Computed values

r2SCAN predicts that Ti$_3$Pd$_2$PtIn$_3$ (P-62m, #189) (uniaxially strained by +3.6% along [0001], zero transverse strain) has a calculated electronic band gap of 0.00 eV.

N12-SX predicts that an atomically thin sheet of Ge$_2$SeTe (in-plane ε$_{xx}$ = ε$_{yy}$ = +0.75%) (remark: doubtful: it relaxed to a cell whose proportions differ from the given one's by over 8%) has a calculated electronic band gap of 1.36 eV.